Calculated properties

MgZn3S4 [P3m1], (11-20) surface, 9.6 Å film
functional: HSE06@PBE
electron affinity: 3.0 eV

gamma-CuCl, (110) slab, 3.8 Å thick film
functional: r²SCAN+D3(BJ)
calculated smallest direct gap: 1.773 eV
experimental value: bulk CuCl (F-43m): band gap 3.4 eV

CoFe [C2/m], (100) slab, 4.2 Å thick film
functional: PW91
density of states within about 0.2 eV of the Fermi level: 1.490 states/eV per atom
spin polarisation near the Fermi level: -77.04 %
largest spin moment on one atom: 2.862 μB

Al2NP [R3m], (11-20) slab, 10.3 Å thick film
functional: PBEsol
mean distance to the nearest neighbour: 1.992 Å
distance between the film's outermost nuclei: 9.842 Å
shortest distance between two atoms: 1.826 Å